crystal, space group, system, functional, remark, result
monoclinic Ga7As2Sb5, "Cm, No. 8", "neutral antimony-on-gallium antisite defect (site 6 of 7), supercell size: 42 atoms, reference: pure elements", HSE06, doubtful: it includes the strain energy of another functional's geometry, formation energy E_f 1.7 eV
monoclinic LiPrO2, "P2_1/c, No. 14", -, HLE17, -, total magnetic moment per atom 0.5 μ_B/atom
tetragonal HfCoSi(100) surface, "I4/mmm, No. 139", d_slab = 7.4 Å, PBEsol, -, vacuum work function 4.3 eV
hexagonal Au2Cu3In(10-10) surface, "P-62m, No. 189", d_slab = 17.0 Å, r²SCAN, -, mean nearest-neighbour distance 2.572 angstrom; slab thickness between the outermost nuclei 16.46 angstrom; shortest interatomic contact 2.468 angstrom
monoclinic Ag2CdP2S6, "C2/c, No. 15", "isolated sheet, 1 monolayer", LDA, -, IP 6.3 eV
Ti2Ru, P4/mmm, "neutral Ru vacancy, 24-atom cell, Ti-rich", AM05, doubtful: it includes the strain energy of another functional's geometry, formation energy E_f 1.7 eV
tetragonal Sc2Cu2In, "P4/mbm, No. 127", -, PBEsol, -, density of states within about 0.2 eV of the Fermi energy 0.740 states/eV per atom
orthorhombic La2Pd4GaAs3, "C222, No. 21", "gold replacing palladium (site 3 of 3), 1/12 substitution", HSE06, -, density of states within about 0.4 eV of the Fermi energy 0.344 states/eV per atom
tetragonal V8Rh, "I4/mmm, No. 139", -, r²SCAN, -, lattice parameter a 8.916 angstrom; c-axis lattice parameter 2.988 angstrom
tetragonal BaAl2Ge2(101) surface, "I4/mmm, No. 139", d_slab = 4.0 Å, PBEsol, -, specific surface energy 0.8 J/m^2
triclinic Cd3Hg2ZnTe6, "P1, No. 1", "neutral fluorine interstitial, supercell size: 36 atoms, reference: pure elements", PBEsol, doubtful, formation energy E_f -2.1 eV
hexagonal PrAgPb(10-10) surface, "P6_3mc, No. 186", d_slab = 8.4 Å, PBEsol+SOC, not the ground state, total magnetic moment per atom 0.8 μ_B/atom